Q: What does DD-RSH-CAM give for F on O's site in beta-B2O3 in Cmc21 (site 4a at 0 0.25 0.93) (remark: further charges may be stable)?
A: The ε(+1/−1) − Ev is 7.59 eV and the Ec − ε(+1/−1) is 5.37 eV.

Task: estimate the DD-RSH-CAM result for Al replacing Hf in caesium hexafluorohafnate (Cs2HfF6) in #164 (remark: further charges may be stable).
Answer: ε(+1/0) − Ev 2.16 eV, Ec − ε(+1/0) 11.35 eV, ε(0/−1) − Ev 5.08 eV and Ec − ε(0/−1) 8.43 eV

Q: What does HSE06 give for the Ca–vacancy complex (Ca(Ga)–V(Ga)) in gallium(III) nitride (GaN) (remark: the host may rearrange around Ca_Ga–v_Ga(-1); Ca_Ga–v_Ga can rearrange into a lower defect)?
A: The spin magnetic moment in the -1 charge state is 1 μ_B.

Q: What does r2SCAN+rVV10 with HSE06 band edges give for a missing As atom in Mg2SnSiAs4 in #82?
A: The ε(+1/0) − Ev is 0.79 eV, the Ec − ε(+1/0) is 1.10 eV, the ε(0/−1) − Ev is 1.04 eV and the Ec − ε(0/−1) is 0.85 eV.

Task: estimate the r2SCAN with HSE06 band edges result for B vacancy in Sr6YAl(BO3)6 in R-3.
Answer: number of singly occupied orbitals in the +2 charge state 1, number of singly occupied orbitals in the +1 charge state 0.00, number of singly occupied orbitals in the 0 charge state 1, number of singly occupied orbitals in the -1 charge state 0.00, number of singly occupied orbitals in the -2 charge state 1 and number of singly occupied orbitals in the -3 charge state 0.00

Q: What does r2SCAN give for a (1 0 0)-oriented Sc3Ni4Si4 surface in #71 (Sc3Ni4Si4-terminated, with Sc3Ni4Si4 beneath)?
A: The E_surf is 2.13 J m⁻².

Q: What does HSE06 give for a (2 0 -1)-oriented Ag2Ga2TeSe3 surface in #5 (Se-terminated, with Ga beneath, from the bulk band edges)?
A: The IP is 5.86 eV.

Task: estimate the r2SCAN+rVV10 with HSE06 band edges result for S replacing Br in Rb2(OH)Br in #11 (growth conditions giving the lowest defect formation energy).
Answer: formation energy E_f of the defect with charge +1 for a Fermi level at the top of the valence band 0.83 eV, formation energy E_f of the defect with charge 0 for a Fermi level at the top of the valence band 1.65 eV and formation energy E_f of the defect with charge -1 for a Fermi level at the top of the valence band 4.04 eV

Task: estimate the r2SCAN result for a (1 1 0)-oriented α-magnesium sulphate surface (terminated by half a layer of Mg, with O beneath, from the bulk band edges).
Answer: electron affinity χ 0.96 eV

Task: estimate the HSE06 result for a (01-15)-oriented V2Fe3Ge2 surface in #160 (V-terminated, with Fe and Ge beneath, from the bulk band edges).
Answer: IP 4.44 eV

Q: What does r2SCAN give for dilute Mg replacing Al in aluminium diboride (AlB2) in #191?
A: The ΔH_soln (at solute saturation) is -0.11 eV and the volume change is 1.5 Å³ per solute atom.

Task: estimate the r2SCAN result for the Ba–Ta antisite pair in BaTa4O6 in #123 (charge: 0) (remark: ends as another defect, in which an exchanged atom lies far from the site that it was given).
Answer: total energy change on exchanging the positions of two nearby atoms 7.93 eV

Task: estimate the r2SCAN+rVV10 with HSE06 band edges result for interstitial H in wurtzite GaSb in P63mc (in the growth that favours it most).
Answer: energy of defect formation with the Fermi level at the gap centre 1.75 eV

Task: estimate the r2SCAN result for a random alloy of CuAl0.625Ga0.375Se2 in I-42d.
Answer: volume 21.7 A^3/atom

Q: What does r2SCAN with HSE06 band edges give for Y replacing Ba in BaLa2ZnS5 in #140 (growth conditions giving the lowest defect formation energy)?
A: The formation energy E_f of the defect with charge +1 for a Fermi level at the top of the valence band is -0.17 eV and the formation energy E_f of the defect with charge 0 for a Fermi level at the top of the valence band is 2.15 eV.

Q: What does r2SCAN give for dilute-limit Ga incorporation in titanium mononitride (TiN) (remark: it replaces Ti)?
A: The ΔH_soln (at solute saturation) is 1.75 eV and the volume change is 0.4 Å³ per solute atom.

Task: estimate the HSE06 result for Al vacancy in AgAlTeSe in I212121.
Answer: ε(0/−1) − Ev 0.45 eV, Ec − ε(0/−1) 1.61 eV, ε(−1/−2) − Ev 1.27 eV, Ec − ε(−1/−2) 0.80 eV, ε(−2/−3) − Ev 1.64 eV and Ec − ε(−2/−3) 0.43 eV

Task: estimate the r2SCAN with HSE06 band edges result for Al vacancy in AgAlO2 in P63/mmc (in equilibrium with the phases into which the crystal would decompose) (remark: further charges may be stable).
Answer: formation energy E_f of the defect with charge -2 for a Fermi level at the top of the valence band 7.48 eV and formation energy E_f of the defect with charge -3 for a Fermi level at the top of the valence band 9.01 eV

Task: estimate the r2SCAN result for the (101) surface of ZrMoN2 in Pnma (ending in Zr over N).
Answer: E_vac − EF 3.51 eV

Task: estimate the HSE06 result for a (1 3 1)-oriented Mg5ZnO6 surface in #12 (Mg5ZnO6-terminated, with Mg5ZnO6 beneath, from the bulk band edges).
Answer: electron affinity χ 0.41 eV

Task: estimate the r2SCAN with HSE06 band edges result for Al replacing Ti in Cu2TiSe3 in #12.
Answer: number of singly occupied orbitals in the 0 charge state 1 and number of singly occupied orbitals in the -1 charge state 0.00

Q: What does r2SCAN with HSE06 band edges give for N replacing O in bodieite (Bi2(SO4)(TeO3)2) (8f lattice site located at 0.2, 0.39, 0.01) (remark: further charges may be stable)?
A: The ε(+3/−1) − Ev is 1.72 eV and the Ec − ε(+3/−1) is 3.23 eV.

Task: estimate the r2SCAN result for a dilute Ir solute in Ti4BN2 in Cmcm (remark: it replaces B).
Answer: ΔH_soln (at solute saturation) 2.01 eV and volume change 11.8 Å³ per solute atom

Q: What does r2SCAN+rVV10 give for the (1 0 0) facet of thallium gallium ditelluride (TlGaTe2) in #140 (Te-terminated, with TlGa beneath)?
A: The E_surf is 0.32 J m⁻².

Task: estimate the r2SCAN with HSE06 band edges result for a missing Sc atom in CuScHfSe4 in #74 (growth conditions giving the lowest defect formation energy) (remark: further charges may be stable).
Answer: energy of defect formation with the Fermi level at the gap centre 1.96 eV

Task: estimate the r2SCAN with HSE06 band edges result for H in an interstitial position in calcium pyrotantalate (Ca2Ta2O7) in #12.
Answer: ε(+1/−1) − Ev 4.23 eV and Ec − ε(+1/−1) 2.02 eV

Task: estimate the r2SCAN with HSE06 band edges result for Li replacing Mg in L-Mg2NF (remark: further charges may be stable).
Answer: number of singly occupied orbitals in the 0 charge state 1 and number of singly occupied orbitals in the -1 charge state 0.00

Q: What does r2SCAN+U give for MnRh2O4 in #227?
A: The volume is 11.5 A^3/atom.

Task: estimate the r2SCAN+rVV10 result for a (0001)-oriented ScSb3Te6 surface in #166 (Te-terminated, with 3 Te beneath).
Answer: E_surf 0.15 J m⁻²

Task: estimate the r2SCAN result for a (0 0 1)-oriented Sc5TaC4 surface in #12 (terminated by half a layer of Sc, with Sc and C beneath).
Answer: direction-averaged surface stress (tensile positive) -0.5 N/m

Q: What does r2SCAN+U give for a (0 0 1)-oriented FeSn(PO4)2 surface in #11 (O-terminated, with P beneath)?
A: The direction-averaged surface stress (tensile positive) is 1.0 N/m.

Q: What does r2SCAN+rVV10 with HSE06 band edges give for N on Te's site in wurtzite MgTe in P63mc?
A: The number of singly occupied orbitals in the +3 charge state is 0.00, the number of singly occupied orbitals in the 0 charge state is 1 and the number of singly occupied orbitals in the -1 charge state is 0.00.